Calculated properties

1. (100) Sc<sub>2</sub>Cu<sub>2</sub>In surface (P4/mbm), 3.6 Å thick: r²SCAN+D3(BJ)+SOC workfunction 3.43 eV
2. (11-20) CrTiSiN surface (R3m), 5.8 Å thick: HISS workfunction 3.40 eV
3. (001) V<sub>10</sub>Mn surface (C2/m), 14.6 Å thick: r²SCAN+rVV10 workfunction 4.03 eV
4. Ba5Bi2O2 (C2/m), (010) surface, 8.3 Å film: DFT (PBEsol) workfunction 2.37 eV
5. (001) NpN surface (Fm-3m), 4.8 Å thick: HISS (remark: doubtful: this k-mesh is coarse for a metal) workfunction 2.26 eV
6. (100) Sr<sub>2</sub>PbGe<sub>2</sub> surface (Cmmm), 8.1 Å thick: v2-sregTM workfunction 3.20 eV
7. (001) HgCd<sub>2</sub> surface (I4/mmm), 17.3 Å thick: r²SCAN+rVV10 workfunction 3.83 eV
8. (100) FePt surface (C2/m), 17.3 Å thick: r2SCAN meta-GGA workfunction 4.89 eV
9. (010) Sn<sub>2</sub>SiGe<sub>2</sub> surface (C2/m), 3.8 Å thick: r²SCAN+rVV10 workfunction 4.67 eV
10. (110) ScHfZn<sub>2</sub> surface (P4/mmm), 9.2 Å thick: r2SCAN meta-GGA workfunction 3.95 eV
11. (110) Ti<sub>3</sub>MoRh<sub>2</sub> surface (P4/mmm), 6.6 Å thick: vdW-DF3-opt1 workfunction 4.55 eV
12. (100) LaCu<sub>2</sub>InGe surface (P4/nmm), 4.3 Å thick: DFT (PBEsol) workfunction 4.03 eV